Calculated properties

| Crystal | Space group | Functional | Result |
|---|---|---|---|
| GdMoO4Br | P-1 | DFT (r2SCAN) | nearest neighbours (Mo–O) 1.74 Å; nearest neighbours (Gd–O) 2.31 Å; nearest neighbours (Gd–Br) 2.91 Å |
| SrLi4P2 | R-3m, no. 166 | DFT (r2SCAN) | distance to the next valence band 0.00 eV |
| Al2RbBr8 | C2/m, no. 12 | r²SCAN+rVV10 | reflectance (450 nm) 6 %; reflectance (550 nm) 6 %; reflectance (633 nm) 23 %; reflectance (650 nm) 25 % |
| YNaK2I6 | R3, no. 146 | r²SCAN+rVV10 | energy above hull 26 meV/atom; cohesive energy 3.21 eV/atom; density 3.75 g/cm³; formation energy with spin-orbit coupling -1.588 eV/atom |
| Co2Sc7Te2 | Imm2, no. 44 | DFT (r2SCAN) | largest spin moment within a sphere 0.31 μB |
| PbNpOsO6 | P-31c | r²SCAN+U | nearest neighbours (Os–O) 1.96 Å; nearest neighbours (Np–O) 2.16 Å; nearest neighbours (Pb–O) 2.55 Å |
| Pt2Ni9Fe | P4/mmm, no. 123 | DFT (r2SCAN) | computed band gap 0.00 eV |
| Fr2Pu3O8(TeO3)2 | P-1 | r²SCAN+U | energy above hull 66 meV/atom; density 6.54 g/cm³ |
| SnAlSc4N | Cmcm, no. 63 | DFT (r2SCAN) | mean Bader charge (Sc) 1.50 e; mean Bader charge (Al) -1.96 e; mean Bader charge (Sn) -2.05 e; mean Bader charge (N) -1.99 e |
| HfGa2Al | I-4m2 | DFT (r2SCAN) | resistivity times mean free path along worst axis 16.6 ×10⁻¹⁶ Ω m² |
| RbSF5 | Pnma, no. 62 | DFT (r2SCAN) | elastic constant (C11) 17.6 GPa; elastic constant (C12) 12.8 GPa; elastic constant (C13) 11.0 GPa; elastic constant (C22) 20.8 GPa; elastic constant (C23) 11.1 GPa; elastic constant (C33) 38.1 GPa |
| RbCoF3 | Pm-3m | r²SCAN+U shifted to the HSE06 gap | onset of direct absorption at 10 per μm 7.30 eV; direct absorption at 589 nm 0.00 per μm; efficiency of an ideal solar cell 0.5 μm thick by direct absorption 0.0 % |
| Cr3In2O8 | C2/m, no. 12 | r²SCAN+U | electrons per atom (filled shells, O 2p) 4.9; band centre from the Fermi level (filled shells, O 2p) -3.59 eV |
| YIrGe | P-62m | DFT (r2SCAN) | states at Fermi level with spin-orbit coupling 0.28 per eV per atom |
| GaHfPd2 | Pmmn, no. 59 | DFT (r2SCAN) | states at the Fermi level 0.58 per eV per atom |
| Zn4AuPt3Sr2 | P-4m2, no. 115 | DFT (r2SCAN) | shear modulus 16.7 GPa; Young's modulus 47.3 GPa; Poisson ratio 0.41; density 10.2 g/cm³; hydrostatic bulk modulus 88.7 GPa; universal anisotropy index 3.5 |
| La2TiIr4Ge3 | P-4m2 | DFT (r2SCAN) | states at the Fermi level per eV per atom of its element (La 5d) 0.59; states at the Fermi level per eV per atom of its element (La 4f) 0.086; states at the Fermi level per eV per atom of its element (Ti 3d) 1.03; states at the Fermi level per eV per atom of its element (Ir 5d) 0.29; states at the Fermi level per eV per atom of its element (Ge 4s) 0.031; states at the Fermi level per eV per atom of its element (Ge 4p) 0.31 |
| AuCuPdMg | Pmmm, no. 47 | DFT (r2SCAN) | mean interband ε2 from 800 to 2500 nm 37 |
| PdCaBa3 | Pm-3m, no. 221 | DFT (r2SCAN) | elastic constant (C11) 30.8 GPa; elastic constant (C12) 10.0 GPa; elastic constant (C44) 9.4 GPa |
| SnAu2BaSe3S | P1, no. 1 | r²SCAN+rVV10 | volume 28.1 Å³/atom |
| V2PtSe6 | C2/m, no. 12 | r²SCAN+rVV10 | energy of formation -0.63 eV/atom |
| InPt6Pa | P4/mmm, no. 123 | DFT (r2SCAN) | resistivity times mean free path along worst axis 213 ×10⁻¹⁶ Ω m² |
| RbAsCl6 | F-43m, no. 216 | r²SCAN+rVV10 | electrons per atom (filled shells, Rb 4p) 6.0; band centre from the valence band top (filled shells, Rb 4p) -8.49 eV; electrons per atom (filled shells, As 4s) 1.4; band centre from the valence band top (filled shells, As 4s) -12.29 eV; electrons per atom (filled shells, As 4p) 2.4; electrons per atom (filled shells, Cl 3p) 5.4 |
| GaMn4V5 | P4/mmm, no. 123 | DFT (r2SCAN) | electrons per atom (filled shells, V 3d) 3.9; band centre from the Fermi level (filled shells, V 3d) -1.84 eV; electrons per atom (filled shells, Mn 3d) 5.8; band centre from the Fermi level (filled shells, Mn 3d) -2.44 eV; electrons per atom (filled shells, Ga 4s) 1.2; band centre from the Fermi level (filled shells, Ga 4s) -7.09 eV |
| Pt4VNb | Pmmm, no. 47 | DFT (r2SCAN) | states at Fermi level with spin-orbit coupling 0.50 per eV per atom; cohesive energy with spin-orbit coupling 5.92 eV/atom |
| Pb2KRbF6 | Amm2, no. 38 | r²SCAN shifted to the HSE06 gap+SOC | refractive index at long wavelengths 1.65; electronic permittivity 2.72; refractive index at 589 nm 1.68; birefringence at long wavelengths 0.021; birefringence at 589 nm 0.026; Abbe number 25 |
| Tl2Na5O5 | C2/m, no. 12 | DFT (r2SCAN) | states at Fermi level with spin-orbit coupling 0.10 per eV per atom |
| TiCrAgS4 | P2, no. 3 | hybrid DFT (HSE06) | computed band gap 1.17 eV |
| Ca3AlN | Pm-3m | DFT (r2SCAN) | wavelength (dip in reflectance) 480 nm; reflectance (dip in reflectance) 16 % |
| Zn5Pd2Sr | Immm, no. 71 | DFT (r2SCAN) | bulk modulus 64 GPa |
| Ga5Pd5Ca2 | Pmmm, no. 47 | DFT (r2SCAN) | width of hyperbolic range 0.00 eV; mean interband ε2 from 800 to 2500 nm 42 |
| CaCu5-type Co5Th | - | DFT (r2SCAN) | log moment slope with log volume 0.85; hydrostatic bulk modulus 150 GPa |